[r²SCAN] Na2TiTaAl4 (P4/mmm): mass density = 4.22 g/cm³, decomposition energy (negative if stable) = 250 meV/atom, cohesive energy (E_coh) = 3.70 eV atom⁻¹, electronic DOS g(EF) = 0.65 per eV per atom
[r²SCAN] Ta₈Ni₃Al₁₃ (R3̄m): mass density = 9.22 g/cm³, decomposition energy (negative if stable) = -10 meV/atom, cohesive energy (E_coh) = 5.68 eV atom⁻¹, electronic DOS g(EF) = 0.26 per eV per atom
[r²SCAN] Ni₃Cu₂ (I4/mmm): mass density = 9.26 g/cm³, decomposition energy (negative if stable) = 10 meV/atom, cohesive energy (E_coh) = 4.34 eV atom⁻¹, electronic DOS g(EF) = 0.80 per eV per atom
[r²SCAN] Na4Mg2SiAs4 (I-42m): mass density = 3.03 g/cm³, decomposition energy (negative if stable) = 46 meV/atom, cohesive energy (E_coh) = 2.77 eV atom⁻¹